Simulation summary

Compound  Symmetry  Method  Remark  Result
Al5As4P  Imm2, no. 44  DFT (PBEsol)  -  hole effective mass mh* harmonically averaged over directions 0.299 mₑ; modulus of rigidity (Hill average) 40.73 GPa; VRH Young's modulus 103.5 GPa; Poisson's ratio (Hill) 0.270; theoretical Vickers hardness (Hv, empirical model) 6.151 GPa
InS3Sb  Cmc21, no. 36  rev-vdW-DF2  -  hole effective mass mh* harmonically averaged over directions 0.559 mₑ
I2Sr2Te  P-3m1, no. 164  rVV10  -  hole effective mass mh* harmonically averaged over directions 0.597 mₑ; modulus of rigidity (Hill average) 9.47 GPa; VRH Young's modulus 24.43 GPa; elastic tensor component C11 35.68 GPa; elastic tensor component C12 13.26 GPa
CsCu3Se2  P-3m1, no. 164  vdW-DF3-opt2  -  hole effective mass mh* harmonically averaged over directions 0.567 mₑ
GaSbSe4  P-42c, no. 112  EV93  -  hole effective mass mh* harmonically averaged over directions 0.740 mₑ
KNbSe4Tl2  I-42m, no. 121  DFT (r2SCAN)  -  hole effective mass mh* harmonically averaged over directions 0.552 mₑ
AsGa4P2Sb  I-4, no. 82  DFT (r2SCAN)  -  hole effective mass mh* harmonically averaged over directions 0.207 mₑ; E_mix (ref. Ga4P3Sb and Ga4As3Sb, both I-42m) -2.841 meV per atom
MgHgZn2S4  P-4m2  DFT (PBEsol)  -  hole effective mass mh* harmonically averaged over directions 0.394 mₑ; modulus of rigidity (Hill average) 23.66 GPa; VRH Young's modulus 63.60 GPa; elastic tensor component C11 107.3 GPa; elastic tensor component C12 36.74 GPa
As3GePSiZn2  P1, no. 1  TASK  -  hole effective mass mh* harmonically averaged over directions 0.239 mₑ
NbO4Y  I41/amd, no. 141  DFT (PBEsol)  -  hole effective mass mh* harmonically averaged over directions 1.493 mₑ; modulus of rigidity (Hill average) 42.60 GPa; VRH Young's modulus 115.7 GPa; relative energy vs. the I41/a polymorph 114.5 meV per atom; Poisson's ratio (Hill) 0.358
AcH6Rh  R-3m, no. 166  PBEsol+SOC  -  hole effective mass mh* harmonically averaged over directions 0.448 mₑ
AgCaClSe  R-3m, no. 166  r2SCAN+D3(BJ)  -  hole effective mass mh* harmonically averaged over directions 0.800 mₑ
O4PtSr3  I4/mmm, no. 139  DFT (r2SCAN)  doubtful  hole effective mass mh* harmonically averaged over directions 2.273 mₑ
CdPb4Te5  R-3m, no. 166  DFT-LDA  doubtful: the gap is so narrow that the bands may be inverted  hole effective mass mh* harmonically averaged over directions 0.162 mₑ
NaCdPSe4  I-4  mBJ  -  hole effective mass mh* harmonically averaged over directions 1.786 mₑ
Be2Zn2Te3Se  Pm  r2SCAN+D3(BJ)-ATM  -  hole effective mass mh* harmonically averaged over directions 0.358 mₑ
BiLuO8PY  I-4m2, no. 119  r2SCAN+D3(BJ)  doubtful  hole effective mass mh* harmonically averaged over directions 6.364 mₑ
Hf2O8SiSn  C2/m, no. 12  DFT-LDA  -  hole effective mass mh* harmonically averaged over directions 1.863 mₑ
CaSnTe2  P4/mmm, no. 123  vdW-DF3-opt2  -  hole effective mass mh* harmonically averaged over directions 0.049 mₑ
AuBiO8W2  I-4, no. 82  DFT (r2SCAN)  doubtful: two programs disagree under PBEsol  hole effective mass mh* harmonically averaged over directions 5.151 mₑ
Ba2H5Ir  I4mm, no. 107  SOGGA  -  hole effective mass mh* harmonically averaged over directions 1.249 mₑ; modulus of rigidity (Hill average) 18.32 GPa; VRH Young's modulus 47.59 GPa; elastic tensor component C11 58.19 GPa; elastic tensor component C12 31.27 GPa
BaHfN2  I-42d, no. 122  DFT (PBEsol)  -  hole effective mass mh* harmonically averaged over directions 0.809 mₑ; modulus of rigidity (Hill average) 30.72 GPa; VRH Young's modulus 82.71 GPa; elastic tensor component C11 186.5 GPa; elastic tensor component C12 67.10 GPa
Cl2Na4O  I4/mmm, no. 139  DFT (PBEsol)  doubtful  hole effective mass mh* harmonically averaged over directions 2.436 mₑ
CsCuSe  Cmcm, no. 63  MS-PBEl  doubtful  hole effective mass mh* harmonically averaged over directions 1.673 mₑ